Computed values

When W3MoS7O (Pm, #6) is calculated with HSE06+D3(BJ), the calculated E_gap is 1.23 eV.
We ran LDA on Sr2InO3H (I4mm) and found that its V/N is 15.1 Å^3/atom.
We ran SevenNet-l3i5+D3(BJ) (machine-learned potential) on BeZnI3Br (P1) and found that its ΔHf is -0.88 eV/atom.
When PdAg (Fd-3m, #227) is calculated with PBEsol, the V/N is 15.5 Å^3/atom.
We ran HISS on LaPt2Zn2 (P4/mmm, #123) and found that its N(E) within ~0.2 eV of EF is 0.372 states/eV per atom.
We ran PBEsol on Li2BaO2 (P-3m1) and found that its lowest optical phonon frequency at Γ (imaginary shown as negative) is 140.6 cm⁻¹, its mean electronic dielectric constant ε∞ is 3.798, its zero-frequency electronic refractive index (directional average) is 1.949 and its birefringence n∥ − n⊥ relative to the optic axis is -0.062.
We ran optB88-vdW on RbNaMg2As2 (P4mm) and found that its CBM effective mass is 0.12 mₑ.
We ran PET-OMat-S (machine-learned potential) on Cd8S6SeTe (R3m, #160) and found that its V/N is 27.7 Å^3/atom.
When SnSi3CGe3 (P3m1, #156) is calculated with r²SCAN, the N(E) within ~0.2 eV of EF is 0.035 states/eV per atom.
We ran MACE-MPA-0 (machine-learned potential) on YScIn2N4 (R-3m) and found that its C44 is 64.93 GPa, its νH is 0.265, its isotropic aggregate VP is 5.953 km/s, its polycrystalline transverse sound velocity is 3.366 km/s and its θD^el is 473.3 K.
We ran PBEsol on La2Ni2Sn (Immm, #71) and found that its ΔHf is -0.54 eV/atom.
When CsTlTiF6 (P312, #149) is calculated with HSE06, the calculated smallest valence-to-conduction band gap at the same k-point is 5.305 eV.